[DFT (r2SCAN)] Zr₄SiC₂Sb (space group P6̄m2, hexagonal): mean imaginary part of the interband dielectric function from 800 to 2500 nm = 30